Calculated properties

According to optB88-vdW//rev-vdW-DF2, Cp/Ru(0001) (surface cell area 1.59 nm²) (remark: not checked against measurements) has an E_form per adsorbate (mean, 0.6 nm⁻², reference states CH₄(g), H₂(g)) of 3.67 eV, an E_form per adsorbate (mean, 1.3 nm⁻², reference states CH₄(g), H₂(g)) of 3.70 eV, an E_form per adsorbate (mean, 1.9 nm⁻², reference states CH₄(g), H₂(g)) of 3.77 eV, an E_form per adsorbate (mean, 2.5 nm⁻², reference states CH₄(g), H₂(g)) of 3.85 eV, an E_form per adsorbate (mean, 3.1 nm⁻², reference states CH₄(g), H₂(g)) of 4.15 eV and an E_form per adsorbate (mean, 4.4 nm⁻², reference states CH₄(g), H₂(g)) of 4.79 eV.